gaseous InMe(OMe)2 (name: dimethoxo(methyl)indium) was studied in r²SCAN-D4//ωB97X-D3(BJ) (remark: not checked against measurements), where its adiabatic ionization energy equals 8.26 eV, its adiabatic electron affinity equals 1.10 eV and its anion vertical detachment energy equals 1.86 eV.